First-principles data

- aqueous [Cr(NH3)4(OH)(H2O)]²⁺, octahedral, quartet: B3LYP-D4/C-PCM with 12 explicit outer waters mean chromium–ammonia bond length 2.087 Å, average Cr–O distance to the hydroxo ligands 1.948 Å, Cr–water bond distance (avg.) 2.058 Å, number of H-bonds donated by the solute to the outer waters 10, number of hydrogen bonds donated to the solute by outer-shell water molecules 2
- [Cr(NH₃)₂(OH)(H₂O)₃]²⁺(aq), octahedral, quartet: B3LYP-D4/C-PCM with 12 explicit outer waters mean chromium–ammonia bond length 2.075 Å, average Cr–O distance to the hydroxo ligands 1.923 Å, Cr–water bond distance (avg.) 2.043 Å, number of H-bonds donated by the solute to the outer waters 10, number of hydrogen bonds donated to the solute by outer-shell water molecules 4